Formula	Space group	System	Functional	Remark	Result
Ba3AsBr3	Pm-3m	-	optB88-vdW	without LO-TO splitting	top optical phonon 128 cm⁻¹
LaIr2Al2B	P4/mmm	-	r²SCAN	-	density of states within about 0.2 eV of the Fermi level 0.625 states/eV per atom; Drude plasma energy (mean over directions) 3.570 eV; Drude plasma energy (in the basal plane) 3.687 eV; Drude plasma energy (along c) 3.323 eV; resistivity times mean free path, ρλ (mean over directions) 17.82 10⁻¹⁶ Ω m²; resistivity times mean free path, ρλ (in the basal plane) 16.50 10⁻¹⁶ Ω m²
KTbS2	R-3m	-	HSE06	-	net moment 1.50 μB per atom
Fe3CuNi2Ge2	Fmmm	-	r²SCAN	doubtful	shear modulus (Hill average) 63.12 GPa; Young's modulus (Hill average) 167.9 GPa; Poisson's ratio (Hill average) 0.330; longitudinal speed of sound in a polycrystal 5.377 km/s; transverse speed of sound in a polycrystal 2.710 km/s; elastic Debye temperature 396.0 K
lithium indium oxide	R3m	-	TM	-	volume 11.5 Å³ per atom
K2Li2ThO4	C2/m	-2.25% biaxial strain in the (001) plane	PBEsol	-	volume 15.3 Å³ per atom
spinel MgV2O4	-	+1% equibiaxial strain in (001)	HSE06	not the ground state	net moment 0.57 μB per atom
InGa2Al2As5	I-4m2	-	SevenNet-0 (machine-learned potential)	without LO-TO splitting	top optical phonon 326 cm⁻¹
B19 VPt	Pmma	-	r²SCAN	-	resistivity at 300 K 27.4 μΩ cm
Cs4TeSeS4	Cm	-	HSE06	-	lowest optical phonon at the zone centre (negative if imaginary) 29.11 cm⁻¹
Cd3HgSTe3	P3m1	-	SOGGA11-X	-	calculated band gap 2.10 eV
Zn4O3S	I-42m	at 12 gigapascals	r²SCAN	-	static permittivity 8.5
LiNbO3-type zinc metastannate	-	-	r2SCAN+D3(BJ)-ATM	without LO-TO splitting	top optical phonon 706 cm⁻¹
SrLa2S2F4	I4/mmm	-	PET-MAD-S 1.6 (machine-learned potential)	-	energy of formation -3.76 eV per atom
Hf2Ti2CN3	P-3m1	-	SevenNet-0 (machine-learned potential)	-	energy of formation -1.48 eV per atom
chalcopyrite CuGaTe2	I-42d	+1.5% uniaxial strain along [001], other dimensions held	r²SCAN	-	energy relative to the unstrained cell 1.504 meV/atom; uniaxial stress, positive in tension 1.160 GPa
cubic boron arsenide	-	ε_[001] = -3%, uniaxial	PET-MAD-S 1.6 (machine-learned potential)	-	lowest optical phonon at the zone centre (negative if imaginary) 685.3 cm⁻¹
GeC2N2S2	P-1	-	r2SCAN+rVV10	-	density 2.357 g/cm³; mean distance to the nearest neighbour 1.413 Å; lattice constant b 5.561 Å; lattice constant c 10.65 Å; mean distance from the Ge site to its 2 nearest neighbours 1.961 Å
LiZnGe	F-43m	-	r²SCAN	-	density 4.969 g/cm³; mean distance to the nearest neighbour 2.506 Å; lattice constant a 5.787 Å; mean distance from the Li site to its 8 nearest neighbours 2.506 Å
K3AlP2	Ibam	-	r²SCAN	doubtful	mean electronic relative permittivity 5.253; long-wavelength refractive index (mean over directions) 2.292
VRu2Mg	Fm-3m	at 10 GPa	r²SCAN	-	volume 13.2 Å³ per atom
zirconium diselenide	R-3m	at 1 gigapascals	r2SCAN+rVV10	-	volume 25.6 Å³ per atom
Ag2HfCl6	R-3	-	r²SCAN	-	density 4.460 g/cm³; mean distance to the nearest neighbour 2.494 Å; lattice constant a 6.673 Å; lattice constant c 17.58 Å; mean distance from the Hf site to its 6 nearest neighbours 2.460 Å
TaIr	I41/amd	-	HISS	-	lowest optical phonon at the zone centre (negative if imaginary) 117.3 cm⁻¹